Calculated properties

r2SCAN+rVV10 predicts that NpKCl6 in #163 has an electron effective mass m* of 8.70 m_0. r2SCAN predicts that NdHF10B2 in #11 has an electron effective mass m* of 3.70 m_0. r2SCAN+rVV10 predicts that K3Tb2SbTe6 in C2/m has an electron effective mass m* of 1.40 m_0. r2SCAN predicts that TaPdBa4O8 in #65 has an electron effective mass m* of 0.81 m_0.